Calculated properties

With PET-OMat-S (machine-learned potential), we obtain for Ba$_{6}$MgLi (space group I4/mmm) (remark: without LO-TO splitting) a highest zone-center phonon of 204 cm-1.

Calculations on CaAl$_{2}$SiO$_{6}$ (space group Cc) with HSEsol yield a theoretical smallest direct gap of 6.611 eV.

With PET-OMat-S (machine-learned potential), we obtain for K$_{2}$PbI$_{4}$ (space group Imma) a shear modulus (Hill average) of 6.65 GPa, a Young's modulus (Hill average) of 17.06 GPa, a Poisson's ratio (Hill average) of 0.282, a longitudinal speed of sound in a polycrystal of 2.288 km/s, a transverse speed of sound in a polycrystal of 1.260 km/s and an elastic Debye temperature of 117.7 K.

Calculations on MgBeZn2Te4 (space group P3m1) with r2SCAN meta-GGA yield a formation energy of -0.6 eV/atom.

Calculations on CuAsS (space group Pbcn) with SOGGA11-X yield a theoretical smallest direct gap of 2.912 eV.

With HSEsol, we obtain for Mg$_{2}$YTaO$_{6}$ (space group R3) a theoretical band gap of 6.0 eV.

Calculations on Ti$_{2}$VSe$_{6}$ (space group C2/m) with rev-vdW-DF2 yield a volume of 21 Å³/atom.

With PBEsol+D3, we obtain for C$_{6}$H$_{3}$Cl$_{2}$NO$_{2}$ (space group P2$_{1}$/m) (remark: doubtful) a hole mass (harmonic mean over directions) of 5.016 m_e.